DFT results

Formula  Space group  Case  Theory  Orientation-averaged phonon thermal conductivity at room temperature from the Boltzmann transport equation using r²SCAN and a modified mass for one element [W/(m·K)]  Largest eigenvalue of κ_lat (r2SCAN, phonon BTE, T = 300 K, one element's mass altered) [W/(m·K)]  Lattice thermal conductivity along the least conductive direction at room temperature (BTE, r2SCAN, one element's atomic mass modified) [W/(m·K)]  κ_lat anisotropy ratio (max/min) at room temperature from the r2SCAN phonon BTE with mass substitution on a single element  Mean phonon thermal conductivity of the isotopically pure crystal at room temperature from the Boltzmann transport equation in r2SCAN, with the mass of one element altered [W/(m·K)]  Average frequency-normalised phonon broadening at room temperature from Boltzmann transport in r2SCAN with a modified mass for one element [%]
CuAu-ordered Ga0.5Al0.5N  P-4m2, #115  temperature: 300, grain: 20, mass of: Al, mass: 69.7  Boltzmann equation in r2SCAN, with Al's mass set to 69.7  225.89  231.04  215.59  1.07  284.71  0.18